Calculated properties

According to r2SCAN, N substituting for O (site 4 of 6) in RbMnO2 (P-1) (1 in 12) (remark: not the ground state) has an a-axis length of 6.563 Å, a b lattice parameter of 7.719 Å, a c of 8.490 Å, a mean distance between the dopant and its 2 nearest neighbours of 1.902 Å and a volume change per atom of -0.204 %.

At the r2SCAN+rVV10 level, Bi₂Sb₂Ga₂Te₉ (C2/m, no. 12) shows an a-axis length of 20.98 Å, a b lattice parameter of 4.180 Å, a c of 13.97 Å, a crystal density of 6.717 g/cm³, a mean nearest-neighbour (NN) spacing of 2.881 Å and a β angle of the conventional unit cell of 128.1 deg.